Simulation summary

Q: What does optB88-vdW//r2SCAN+rVV10 give for Mo(C6H6)2 adsorbed on bare (111) face of platinum (simulation cell cross-section 1.07 nm²) (remark: not checked against measurements; crowded by its periodic images; its electronic state is in doubt; the adsorbed molecule has a nearly broken bond)?
A: The molecular adsorption energy (negative if bound) is -2.83 eV.

Task: estimate the transition-state theory on ωB97M-V//r2SCAN+rVV10 result for the reaction O-[C6H15Si]* + HfCp(NMe2)3 → O-Hf(C5H5)(NMe2)2* + [C6H15Si]NMe2 (HfCp(NMe2)3 = (cyclopentadienyl)tris(dimethylamido)hafnium) at a full inhibitor layer of butyl(dimethylamino)dimethylsilane (bound by SiMe2(nBu)(NMe2) + H* → SiC6H15* + C2H7N; 2.1 per nm²) on amorphous SiO2 with 4.1 OH per nm² (1.45 nm² cell, gas at 10 Pa) (remark: not checked against measurements; a higher saddle may lie on the way; from a constrained structure, not a true saddle; one patch of a glass that a learned potential made; the slab has a lower form; with estimated vibrations).
Answer: log10 of the rate constant of the reaction from the adsorbed state in s⁻¹ (250 °C) -17.4

Q: What does PBE0-D3(BJ)/SMD//B3LYP-D4 give for the aqueous cleavage of the Si-O bond of Si(CH=CH2)(OH)2-OSiH3 (a cluster model of a low-k film or a silane's monolayer) by HF2⁻ (3 additional explicit water molecules, 1 M etchant, associative mechanism) (remark: this method missed its lab check; the change with temperature is unreliable)?
A: The log10 of the Eyring rate per bond in s⁻¹ (80 °C, 1 mol/L of etchant) is 3.3.

Q: What does r2SCAN give for the Mg interstitial (Mg_i) in monoclinic HfO2 (P2_1/c)?
A: The Bader charge of the Mg atom (defect charge +2) is 1.72 e.

Q: What does harmonic transition-state theory on r2SCAN+rVV10//rev-vdW-DF2 give for the reaction Nb(N(CH3)2)* → Nb* + N(CH3)2* on Si-terminated NbSi2(10-12) (remark: the same calculation in rev-vdW-DF2 missed its lab check on barriers; the surface itself rearranges)?
A: The log10 of the backward rate constant in s⁻¹ (300 °C, per site at unit coverages) is 3.1.

Q: What does rev-vdW-DF2 give for the NiSi(010) surface step CH3C(O)CHC(CH2)O(ad) → CH2C(O)CHC(CH2)O(ad) + H(ad) (Ni/Si-terminated, cell edges b < a < c) (remark: not checked against measurements)?
A: The reaction energy (each species adsorbed separately) is 0.03 eV.

Q: What does HISS + transition-state theory with r2SCAN prefactors give for hydrogen interstitial defect in amorphous In-Ga-Zn oxide of metal composition In:Ga:Zn = 4:1:1 (number of atoms: 174, sample index: 5) (remark: a learned potential made the glass; the activation energy is too high, to judge by measurements)?
A: The activation energy of the defect's diffusivity (charge +1, 100 to 400 °C) is 1.33 eV and the log10 of the diffusivity's Arrhenius prefactor in cm²/s (charge +1, 100 to 400 °C) is -2.8.

Q: What does r2SCAN+rVV10 give for the band of the scissor of NH2 bonded to Si (2 modes per cell) at the reacting site after the step N-H* + Si(nPr)Cl3 → N-Si(nPr)Cl2* + HCl on β-Si3N4(0001) (NH2: 6.0 nm⁻², NH: 6.0 nm⁻²) (supercell cross-section 1.5 nm²) (remark: such values missed their lab check in r2SCAN+rVV10; the product may have lower forms)?
A: The harmonic wavenumber (intensity-weighted mean) is 1531 cm-1 and the harmonic wavenumber with D in place of H is 1142 cm-1.

Task: estimate the r2SCAN result for a free-standing 0.44 nm diameter [2-1-10] nanowire of Os (P6_3/mmc) (3 atoms/cell) (remark: this method missed its lab check on elements' work functions; magnetic here, unlike the bulk, perhaps spuriously).
Answer: work function 4.61 eV

Task: estimate the ωB97M-V//ωB97X-D3(BJ) result for gaseous Mo(O)Et⁻ (triplet, anion of: ethyloxomolybdenum) (remark: a ground state's spin is unsure).
Answer: electronic energy of the quintet relative to the triplet 0.09 eV

Q: What does LAK on r2SCAN geometries give for a Ga atom (neighbours O at 1.80, 1.89, 1.90 and 1.91 Å; nearest metal Ga at 2.89 Å; 2.92 Å from the defect) at interstitial H (charge 0; as unbonded H; nearest metals Ga at 2.6 Å, Ga at 2.9 Å, Ga at 2.9 Å, Ga at 2.9 Å and Ga at 3.0 Å) in amorphous Ga2O3 (a-Ga2O3) (remark: a learned potential made the glass; the structure isn't a minimum in HSE06; this form is never the stable one in HSE06)?
A: The net s spin on the atom (in its PAW sphere) is -0.001 electrons, the net p spin on the atom (in its PAW sphere) is -0.002 electrons and the net d spin on the atom (in its PAW sphere) is 0.000 electrons.

Q: What does PBEsol ΔSCF on r2SCAN+rVV10 geometries give for a C atom (in C8H10O2Ru; bonded to 2 H, C and Ru; one of 2 alike) of reacted tricarbonyl(2,3-dimethylbutadiene)ruthenium (split into C8H10O2Ru (on W) and CO (on W)) on bare W(110) (coverage 0.88 per nm²) (remark: not checked against measurements; other products may be lower; a charge-transfer final state, so the main line may lie higher)?
A: The core-level C 1s binding-energy shift (relative to C bonded to 2 H, C and Ru in gaseous Ru(dmbd)(CO)3, after adding the adsorbate-free surface's work function) is -1.20 eV.

Q: What does r2SCAN give for molecular N2 trapped interstitially in an amorphous In/Ga/Zn oxide, In:Ga:Zn = 10:1:1 (at a site beside a void where it rests at charge 0 as an N2 molecule, with N bonded to In at 2.64 Å, and N bonded to In at 2.47 Å, Fermi level at the conduction band minimum, against N2 gas) (remark: a learned potential made the glass; not checked against measurements; without dispersion; one site in one model; includes a lasting rearrangement of the glass)?
A: The formation energy (charge 0) is 1.37 eV.

Q: What does transition-state theory on optB88-vdW//r2SCAN+rVV10 give for trimethylaluminium adsorbed on a full inhibitor layer of acetic acid (bound by AcOH + OH* → C2H3O2* + H2O; 5.4 per nm²), less one molecule per cell, on amorphous Al2O3 surface bearing 7.2 OH groups per nm² (simulation cell cross-section 1.11 nm²) (remark: not checked against measurements; one patch of a glass that a learned potential made; the reference layer relaxed to a lower form; the slab has a lower form; with estimated vibrations)?
A: The Arrhenius activation energy of molecular desorption (250 °C) is 1.48 eV, the log10 of the rate constant of molecular desorption in s⁻¹ (150 °C) is 1.7, the log10 of the rate constant of molecular desorption in s⁻¹ (250 °C) is 5.1 and the log10 of the rate constant of molecular desorption in s⁻¹ (350 °C) is 7.4.

Task: estimate the r2SCAN+rVV10 result for B-doped zinc-blende GaN (6.25% of cations replaced) (no applied stress, one SQS realization with cell contents Ga45B3N48).
Answer: effective coordination number of Ga 4.0, mean bond length of Ga 1.940 Å, effective coordination number of B 3.9, mean bond length of B 1.651 Å, effective coordination number of N 3.8 and mean bond length of N 1.903 Å

Task: estimate the optB88-vdW//r2SCAN+rVV10 result for the reaction Ru(PhEt)(Et-chd) → Ru(PhEt)* + Et-chd (Ru(PhEt)(Et-chd) = (1-ethyl-1,4-cyclohexadiene)(ethylbenzene)ruthenium) on Cu2O(100) with 5.6 bridging OH per 100 Å² (model for the native oxide on copper) (simulation cell cross-section 1.43 nm²) (remark: not checked against measurements).
Answer: reaction energy (from the separated reactants to the separated products) 0.87 eV